{"formula": "titanium disilicide (TiSi2)", "sg": "Cmcm", "case": "interstitial B (B_i) diffusion, B kicks out Si and occupies its site en route, parallel to [001], the direction of fastest transport", "xc": "r²SCAN+rVV10 + harmonic transition-state theory on rescaled r²SCAN geometries and vibrations", "remark": "not checked against measurements; one hop wasn't confirmed by a DFT saddle, so a barrier may be higher; most of the impurity would be trapped at vacancies, so a measured diffusivity would be lower; reaching this path from the most stable site may cost more", "log10 of the diffusion coefficient in m²/s at 100 °C": -24.5, "log10 of the diffusion coefficient in m²/s at 400 °C": -16.3, "log10 of the diffusion coefficient in m²/s at 800 °C": -12.4, "apparent activation energy of the diffusion coefficient at 400 °C [eV]": 1.37, "common logarithm of the diffusion frequency factor D₀ in m²/s at 400 °C": -6.0}
{"formula": "zirconium disilicide (ZrSi2)", "sg": "Cmcm", "case": "interstitial F (F_i) diffusion, parallel to [100], where diffusion is fastest", "xc": "PBEsol + harmonic transition-state theory on rescaled r²SCAN geometries and vibrations", "remark": "not checked against measurements; most of the impurity would be trapped at vacancies, so a measured diffusivity would be lower", "log10 of the diffusion coefficient in m²/s at 100 °C": -11.5, "log10 of the diffusion coefficient in m²/s at 400 °C": -9.1, "log10 of the diffusion coefficient in m²/s at 800 °C": -7.9, "apparent activation energy of the diffusion coefficient at 400 °C [eV]": 0.41, "common logarithm of the diffusion frequency factor D₀ in m²/s at 400 °C": -6.0}
{"formula": "trimolybdenum silicide (Mo3Si)", "sg": "Pm-3n", "case": "interstitial N (N_i) diffusion", "xc": "r²SCAN + harmonic transition-state theory", "remark": "not checked against measurements", "log10 of the diffusion coefficient in m²/s at 100 °C": -16.8, "log10 of the diffusion coefficient in m²/s at 400 °C": -12.3, "log10 of the diffusion coefficient in m²/s at 800 °C": -10.3, "apparent activation energy of the diffusion coefficient at 400 °C [eV]": 0.74, "common logarithm of the diffusion frequency factor D₀ in m²/s at 400 °C": -6.8}
{"formula": "niobium carbide (NbC)", "sg": "Fm-3m", "case": "interstitial N (N_i) diffusion", "xc": "PBEsol + harmonic transition-state theory on rescaled r²SCAN geometries and vibrations", "remark": "not checked against measurements; the barrier differs much at the rougher settings that chose the path; most of the impurity would be trapped at vacancies, so a measured diffusivity would be lower", "log10 of the diffusion coefficient in m²/s at 100 °C": -22.2, "log10 of the diffusion coefficient in m²/s at 400 °C": -15.7, "log10 of the diffusion coefficient in m²/s at 800 °C": -12.7, "apparent activation energy of the diffusion coefficient at 400 °C [eV]": 1.07, "common logarithm of the diffusion frequency factor D₀ in m²/s at 400 °C": -7.6}
{"formula": "ruthenium (Ru)", "sg": "P63/mmc", "case": "interstitial Ar (Ar_i) diffusion, fast-diffusion direction, parallel to the (001) plane", "xc": "r²SCAN+rVV10 + harmonic transition-state theory on rescaled r²SCAN geometries and vibrations", "remark": "not checked against measurements; the small cell strains the interstitial, raising its energy; the small cell strains the saddle, raising its energy; most of the impurity would be trapped at vacancies, so a measured diffusivity would be lower", "log10 of the diffusion coefficient in m²/s at 100 °C": -18.9, "log10 of the diffusion coefficient in m²/s at 400 °C": -13.3, "log10 of the diffusion coefficient in m²/s at 800 °C": -10.8, "apparent activation energy of the diffusion coefficient at 400 °C [eV]": 0.92, "common logarithm of the diffusion frequency factor D₀ in m²/s at 400 °C": -6.4}
{"formula": "cobalt monosilicide (CoSi)", "sg": "P213", "case": "interstitial N (N_i) diffusion", "xc": "r²SCAN+rVV10 + harmonic transition-state theory on rescaled r²SCAN geometries and vibrations", "remark": "not checked against measurements", "log10 of the diffusion coefficient in m²/s at 100 °C": -20.8, "log10 of the diffusion coefficient in m²/s at 400 °C": -14.6, "log10 of the diffusion coefficient in m²/s at 800 °C": -11.7, "apparent activation energy of the diffusion coefficient at 400 °C [eV]": 1.04, "common logarithm of the diffusion frequency factor D₀ in m²/s at 400 °C": -6.8}
{"formula": "niobium trialuminide (NbAl3)", "sg": "I4/mmm", "case": "interstitial S (S_i) diffusion, highest-D direction, nearly independent of orientation", "xc": "RPBE + harmonic transition-state theory on rescaled r²SCAN geometries and vibrations", "remark": "not checked against measurements; most of the impurity would be trapped at vacancies, so a measured diffusivity would be lower; reaching this path from the most stable site may cost more", "log10 of the diffusion coefficient in m²/s at 100 °C": -20.4, "log10 of the diffusion coefficient in m²/s at 400 °C": -13.9, "log10 of the diffusion coefficient in m²/s at 800 °C": -10.8, "apparent activation energy of the diffusion coefficient at 400 °C [eV]": 1.10, "common logarithm of the diffusion frequency factor D₀ in m²/s at 400 °C": -5.7}
{"formula": "dititanium nitride (Ti2N)", "sg": "P42/mnm", "case": "interstitial I (I_i) diffusion, direction of minimum diffusivity, lying in the (001) plane", "xc": "RPBE + harmonic transition-state theory on rescaled r²SCAN geometries and vibrations", "remark": "not checked against measurements; the lowest interstitial has a host atom off its site, which may take a high barrier to reach; in the undisturbed crystal it would dissolve less, bind to vacancies more strongly and perhaps move faster; the small cell strains the interstitial, raising its energy; the small cell strains the saddle, raising its energy; one saddle of the network is mostly a move of host atoms, with an assumed prefactor; most of the impurity would be trapped at vacancies, so a measured diffusivity would be lower; reaching this path from the most stable site may cost more", "log10 of the diffusion coefficient in m²/s at 100 °C": -32.1, "log10 of the diffusion coefficient in m²/s at 400 °C": -20.8, "log10 of the diffusion coefficient in m²/s at 800 °C": -15.6, "apparent activation energy of the diffusion coefficient at 400 °C [eV]": 1.87, "common logarithm of the diffusion frequency factor D₀ in m²/s at 400 °C": -6.8}
{"formula": "an extra C atom in amorphous Ru80P20", "case": "mean over cells, no tunneling", "xc": "r²SCAN + harmonic transition-state theory", "remark": "not checked against measurements; for H in metallic glasses such barriers are mostly above the measured ones; a learned potential made the glass; may be off by several orders of magnitude", "log10 of the diffusion coefficient in m²/s at 25 °C": -30.1, "log10 of the diffusion coefficient in m²/s at 100 °C": -25.4, "log10 of the diffusion coefficient in m²/s at 400 °C": -17.0}
{"formula": "ScAl", "sg": "Pm-3m", "case": "interstitial S (S_i) diffusion", "xc": "RPBE + harmonic transition-state theory on rescaled r²SCAN geometries and vibrations", "remark": "not checked against measurements; the whole cell distorts at a saddle, so it may depend much on the cell's size; most of the impurity would be trapped at vacancies, so a measured diffusivity would be lower", "log10 of the diffusion coefficient in m²/s at 100 °C": -19.1, "log10 of the diffusion coefficient in m²/s at 400 °C": -13.3, "log10 of the diffusion coefficient in m²/s at 800 °C": -10.6, "apparent activation energy of the diffusion coefficient at 400 °C [eV]": 0.97, "common logarithm of the diffusion frequency factor D₀ in m²/s at 400 °C": -6.0}
{"formula": "Mo3Al", "sg": "Pm-3n", "case": "interstitial He (He_i) diffusion", "xc": "r²SCAN + harmonic transition-state theory", "remark": "not checked against measurements; most of the impurity would be trapped at vacancies, so a measured diffusivity would be lower", "log10 of the diffusion coefficient in m²/s at 100 °C": -9.5, "log10 of the diffusion coefficient in m²/s at 400 °C": -8.2, "log10 of the diffusion coefficient in m²/s at 800 °C": -7.7, "apparent activation energy of the diffusion coefficient at 400 °C [eV]": 0.20, "common logarithm of the diffusion frequency factor D₀ in m²/s at 400 °C": -6.7}
{"formula": "tantalum disilicide (TaSi2)", "sg": "P6222", "case": "interstitial C (C_i) diffusion, parallel to [001], where diffusion is fastest", "xc": "PBEsol + harmonic transition-state theory on rescaled r²SCAN geometries and vibrations", "remark": "not checked against measurements; most of the impurity would be trapped at vacancies, so a measured diffusivity would be lower", "log10 of the diffusion coefficient in m²/s at 100 °C": -13.6, "log10 of the diffusion coefficient in m²/s at 400 °C": -10.4, "log10 of the diffusion coefficient in m²/s at 800 °C": -8.8, "apparent activation energy of the diffusion coefficient at 400 °C [eV]": 0.55, "common logarithm of the diffusion frequency factor D₀ in m²/s at 400 °C": -6.2}
{"formula": "tungsten (W)", "sg": "Im-3m", "case": "interstitial Ar (Ar_i) diffusion", "xc": "RPBE + harmonic transition-state theory on rescaled r²SCAN geometries and vibrations", "remark": "not checked against measurements; the small cell strains the interstitial, raising its energy; the small cell strains the saddle, raising its energy; most of the impurity would be trapped at vacancies, so a measured diffusivity would be lower", "log10 of the diffusion coefficient in m²/s at 100 °C": -10.9, "log10 of the diffusion coefficient in m²/s at 400 °C": -9.2, "log10 of the diffusion coefficient in m²/s at 800 °C": -8.4, "apparent activation energy of the diffusion coefficient at 400 °C [eV]": 0.28, "common logarithm of the diffusion frequency factor D₀ in m²/s at 400 °C": -7.1}
{"formula": "Re", "sg": "P63/mmc", "case": "C migration by the interstitial mechanism, in the fastest direction, within the (001) plane", "xc": "RPBE + harmonic transition-state theory on rescaled r²SCAN geometries and vibrations", "remark": "the same calculation in r2SCAN missed its lab check on diffusivities", "log10 of the diffusion coefficient in m²/s at 100 °C": -37.9, "log10 of the diffusion coefficient in m²/s at 400 °C": -23.6, "log10 of the diffusion coefficient in m²/s at 800 °C": -16.9, "apparent activation energy of the diffusion coefficient at 400 °C [eV]": 2.39, "common logarithm of the diffusion frequency factor D₀ in m²/s at 400 °C": -5.7}
{"formula": "Ni3Si", "sg": "Pm-3m", "case": "Br migration by the interstitial mechanism, at rest Br takes a site of Si and pushes that atom out", "xc": "PBEsol + harmonic transition-state theory on rescaled r²SCAN geometries and vibrations", "remark": "not checked against measurements; the small cell strains the interstitial, raising its energy; the small cell strains the saddle, raising its energy; one saddle of the network is mostly a move of host atoms, with an assumed prefactor; most of the impurity would be trapped at vacancies, so a measured diffusivity would be lower; reaching this path from the most stable site may cost more", "log10 of the diffusion coefficient in m²/s at 100 °C": -15.8, "log10 of the diffusion coefficient in m²/s at 400 °C": -12.3, "log10 of the diffusion coefficient in m²/s at 800 °C": -10.7, "apparent activation energy of the diffusion coefficient at 400 °C [eV]": 0.58, "common logarithm of the diffusion frequency factor D₀ in m²/s at 400 °C": -7.9}
{"formula": "Ta4N5", "sg": "I4/m", "case": "interstitial B (B_i) diffusion, parallel to [001], where diffusion is fastest", "xc": "r²SCAN + harmonic transition-state theory", "remark": "not checked against measurements; the barrier for three-dimensional diffusion is at rougher settings; one hop wasn't confirmed by a DFT saddle, so a barrier may be higher; a lower path may have been missed; most of the impurity would be trapped at vacancies, so a measured diffusivity would be lower", "log10 of the diffusion coefficient in m²/s at 100 °C": -35.6, "log10 of the diffusion coefficient in m²/s at 400 °C": -22.4, "log10 of the diffusion coefficient in m²/s at 800 °C": -16.3, "apparent activation energy of the diffusion coefficient at 400 °C [eV]": 2.18, "common logarithm of the diffusion frequency factor D₀ in m²/s at 400 °C": -6.1}
{"formula": "niobium nitride (NbN)", "sg": "P-6m2", "case": "interstitial O (O_i) diffusion, direction of minimum diffusivity, lying in the (001) plane", "xc": "PBEsol + harmonic transition-state theory on rescaled r²SCAN geometries and vibrations", "remark": "not checked against measurements; a lower path may have been missed; most of the impurity would be trapped at vacancies, so a measured diffusivity would be lower", "log10 of the diffusion coefficient in m²/s at 100 °C": -55.1, "log10 of the diffusion coefficient in m²/s at 400 °C": -33.0, "log10 of the diffusion coefficient in m²/s at 800 °C": -22.8, "apparent activation energy of the diffusion coefficient at 400 °C [eV]": 3.67, "common logarithm of the diffusion frequency factor D₀ in m²/s at 400 °C": -5.6}
{"formula": "one additional F atom incorporated in an amorphous WN matrix", "case": "average over structural realizations, tunnelling omitted", "xc": "PBEsol + harmonic transition-state theory on rescaled r²SCAN geometries and vibrations", "remark": "not checked against measurements; a cell of the glass isn't fully settled; the settled glass's own saddles weren't calculated, which makes the barrier unsure; a most stable site has a host atom moved to another place, and a lower one may have been missed; for H in metallic glasses such barriers are mostly above the measured ones; a learned potential made the glass; may be off by several orders of magnitude", "log10 of the diffusion coefficient in m²/s at 25 °C": -53.2, "log10 of the diffusion coefficient in m²/s at 100 °C": -43.9}
{"formula": "molybdenum mononitride (MoN)", "sg": "Pnma", "case": "interstitial F (F_i) diffusion, parallel to [010], where diffusion is fastest", "xc": "r²SCAN + harmonic transition-state theory", "remark": "not checked against measurements; the small cell strains the saddle, raising its energy; most of the impurity would be trapped at vacancies, so a measured diffusivity would be lower", "log10 of the diffusion coefficient in m²/s at 100 °C": -28.5, "log10 of the diffusion coefficient in m²/s at 400 °C": -18.8, "log10 of the diffusion coefficient in m²/s at 800 °C": -14.3, "apparent activation energy of the diffusion coefficient at 400 °C [eV]": 1.62, "common logarithm of the diffusion frequency factor D₀ in m²/s at 400 °C": -6.7}
{"formula": "ditantalum nitride (Ta2N)", "sg": "P-31m", "case": "interstitial He (He_i) diffusion, slowest direction, parallel to [001]", "xc": "r²SCAN+rVV10 + harmonic transition-state theory on rescaled r²SCAN geometries and vibrations", "remark": "not checked against measurements; most of the impurity would be trapped at vacancies, so a measured diffusivity would be lower; reaching this path from the most stable site may cost more", "log10 of the diffusion coefficient in m²/s at 100 °C": -14.9, "log10 of the diffusion coefficient in m²/s at 400 °C": -11.1, "log10 of the diffusion coefficient in m²/s at 800 °C": -9.4, "apparent activation energy of the diffusion coefficient at 400 °C [eV]": 0.62, "common logarithm of the diffusion frequency factor D₀ in m²/s at 400 °C": -6.5}
{"formula": "vanadium disilicide (VSi2)", "sg": "P6222", "case": "interstitial Br (Br_i) diffusion, Br replacing Si at rest, the Si atom expelled, D along [001] (slowest direction)", "xc": "r²SCAN+rVV10 + harmonic transition-state theory on rescaled r²SCAN geometries and vibrations", "remark": "not checked against measurements; the lowest interstitial has a host atom off its site, which may take a high barrier to reach; in the undisturbed crystal it would dissolve less, bind to vacancies much more strongly and perhaps move faster; the small cell strains the saddle, raising its energy; most of the impurity would be trapped at vacancies, so a measured diffusivity would be lower", "log10 of the diffusion coefficient in m²/s at 100 °C": -33.0, "log10 of the diffusion coefficient in m²/s at 400 °C": -21.8, "log10 of the diffusion coefficient in m²/s at 800 °C": -16.6, "apparent activation energy of the diffusion coefficient at 400 °C [eV]": 1.87, "common logarithm of the diffusion frequency factor D₀ in m²/s at 400 °C": -7.8}
{"formula": "MoC", "sg": "P-6m2", "case": "F migration by the interstitial mechanism, on the way F takes a site of C and pushes that atom out, in the fastest direction, along [001]", "xc": "r²SCAN + harmonic transition-state theory", "remark": "not checked against measurements; most of the impurity would be trapped at vacancies, so a measured diffusivity would be lower", "log10 of the diffusion coefficient in m²/s at 100 °C": -41.8, "log10 of the diffusion coefficient in m²/s at 400 °C": -26.0, "log10 of the diffusion coefficient in m²/s at 800 °C": -18.7, "apparent activation energy of the diffusion coefficient at 400 °C [eV]": 2.61, "common logarithm of the diffusion frequency factor D₀ in m²/s at 400 °C": -6.4}
{"formula": "Ti2AlC", "sg": "P63/mmc", "case": "interstitial N (N_i) diffusion, fast-diffusion direction, parallel to the (001) plane", "xc": "r²SCAN+rVV10 + harmonic transition-state theory on rescaled r²SCAN geometries and vibrations", "remark": "not checked against measurements; most of the impurity would be trapped at vacancies, so a measured diffusivity would be lower; reaching this path from the most stable site may cost more", "log10 of the diffusion coefficient in m²/s at 100 °C": -25.0, "log10 of the diffusion coefficient in m²/s at 400 °C": -16.3, "log10 of the diffusion coefficient in m²/s at 800 °C": -12.3, "apparent activation energy of the diffusion coefficient at 400 °C [eV]": 1.44, "common logarithm of the diffusion frequency factor D₀ in m²/s at 400 °C": -5.5}
{"formula": "Ti2CN", "sg": "I41/amd", "case": "interstitial O (O_i) diffusion, parallel to [001], the direction of highest diffusivity, at equilibrium O replaces one N and pushes it off its site", "xc": "r²SCAN + harmonic transition-state theory", "remark": "not checked against measurements; the lowest interstitial has a host atom off its site, which may take a high barrier to reach; in the undisturbed crystal it would dissolve less, bind to vacancies much more strongly and perhaps move faster; most of the impurity would be trapped at vacancies, so a measured diffusivity would be lower; reaching this path from the most stable site may cost more", "log10 of the diffusion coefficient in m²/s at 100 °C": -31.6, "log10 of the diffusion coefficient in m²/s at 400 °C": -20.8, "log10 of the diffusion coefficient in m²/s at 800 °C": -15.8, "apparent activation energy of the diffusion coefficient at 400 °C [eV]": 1.79, "common logarithm of the diffusion frequency factor D₀ in m²/s at 400 °C": -7.4}